DFT results

Calculations on an O atom (bonded to 2 In and 2 Ga; 3.75 Å from the defect) at two interstitial H from a split H2 (charge 0; as one H on metal and a hydroxyl; the metals nearest to either H are In at 1.9 Å, In at 2.4 Å, Ga at 2.4 Å, In at 2.5 Å and In at 2.9 Å) in In-Ga-O in the amorphous phase (In:Ga at. ratio 3:1) with DFT-r2SCAN (remark: not checked against measurements; a learned potential made the glass; with the core hole its sign may differ) yield an initial-state O 1s binding-energy shift (relative to its element's mean in the defect-free film) of -0.09 eV and an initial-state O 1s binding-energy shift (relative to the same atom without the defect) of 0.12 eV.